unsupported (010) nanosheet comprising 6 cationic layers of orthorhombic Pca21-HfO2, polar axis c, at -1.5% biaxial strain, bare / PBEsol on r2SCAN+rVV10 geometries (remark: not checked against measurements; it may have no barrier to the lower form; only metastable) / surface energy per unit area (mean of both faces, relative to the equally strained crystal): 2.05 J/m^2 / formation energy from unstrained monoclinic (P21/c) bulk: 625.7 meV per cation / absolute vacuum-level difference between the two surfaces: 0.00 eV